First-principles data

binary-encounter-Bethe (BEB) theory on G0W0 levels//ωB97X-D3(BJ) run on gaseous WHCl4, name: tetrachlorohydridotungsten (remark: not checked against measurements) finished: total electron ionization (EI) cross-section maximum = 19.1 Å², energy of the electron-impact ionisation cross-section maximum = 68 eV
r²SCAN ΔSCF on r²SCAN+rVV10 geometries run on bare cubic TaN(100), distorted, N atom (bonded to 2 C and Hf, and to Ta of the surface; N-C 1.47 Å, N-Hf 2.12 Å, N-surface Ta 2.35 Å) of intact adsorbed Hf(NMe2)4, coverage 0.65 per nm² (remark: not checked against measurements; the thin slab distorts; the surface is metastable, as it has a lower form; the slab is probably too thin, so it may be 0.4 eV off) finished: N 1s BE shift (initial-state only, adsorbate-free surface WF added, vs. N bound to 2 C and Hf in Hf(NMe2)4 gas) = 2.22 eV
DFT-r2SCAN run on non-crystalline Ga-Zn oxide of metal composition Ga:Zn = 1:1, Zn atom (bonded to 4 O; 3.65 Å from the defect) at an O vacancy holding one H (charge +1; as H on metal; the missing O was bonded to 1 Ga and 2 Zn; nearest metals Zn at 1.7 Å, Zn at 2.0 Å, Ga at 2.9 Å, Ga at 3.0 Å and Ga at 3.4 Å) (remark: not checked against measurements; a learned potential made the glass; without the cell's charged background, about 0.2 eV higher per unit of positive charge; with the core hole its sign may differ) finished: Zn 1s binding energy shift without final-state effects, relative to the Zn average in the defect-free film = -0.01 eV, ΔEB(Zn 1s, initial state) with respect to the same site in the defect-free cell = -0.05 eV
DFT-HSE06 run on m-HfO2, Sc_Hf-W_Hf, charge +2, spin 1/2, about C1 symmetry, nucleus: Hf with 7 O at 2.04 to 2.25 Å, 2.25 Å from the atom with the most spin (remark: the isotropic part lacks core polarization) finished: isotropic component of the ¹⁷⁷Hf hyperfine tensor = -13.2 MHz, ¹⁷⁷Hf anisotropic hyperfine parameter b (A∥ = a + 2b) = -0.59 MHz